Simulation summary

r²SCAN+rVV10 run on glassy HfAl2O5, reaction Al-O + H2 → Al-H + H-O of one molecule with one Al-O bond, at one 1.73 Å bond picked for a low product, with the attacked Al bonded to 4 O, and the leaving O to 3 Al at angles of 116° and 125° to the bond, at the transition state (remark: a learned potential made the glass; the attacked bond doesn't fully break) finished: q_Bader(attacked Al) = 2.48 e, QTAIM charge of the leaving O atom = -1.53 e, Bader charge q of the attacking H from the incoming molecule = -0.56 e, net Bader charge on the transferring H = 0.46 e
r²SCAN+rVV10 run on amorphous Al3O3N, reaction Al-N + NH3 → Al-NH2 + H-N of one molecule with one Al-N bond, at one 2.04 Å bond picked as typical, with the attacked Al bonded to 4 O and 1 N, and the leaving N to 4 Al at angles of 108°, 117° and 124° to the bond, in the product (remark: a learned potential made the glass; other bonds change too; the molecule splits at another bond first) finished: q_Bader(attacked Al) = 2.48 e, QTAIM charge of the leaving N atom = -1.94 e, atoms-in-molecules (AIM) net charge of the molecule's nitrogen = -1.68 e, net Bader charge on the transferring H = 0.34 e